DFT results

When a 2D sheet of MoSSe in P-3m1, #164 (1 layer) is calculated with PBE+D3(BJ), the mean distance to the nearest neighbour is 2.447 Å, the height between the outermost atoms is 3.245 Å and the lattice constant a is 3.217 Å. We ran DFT-PBEsol on a (110)-oriented Heusler AuAgZn2 surface (4.4 Å film) and found that its mean distance to the nearest neighbour is 2.681 Å, its distance between the film's outermost nuclei is 2.473 Å and its shortest distance between two atoms is 2.656 Å.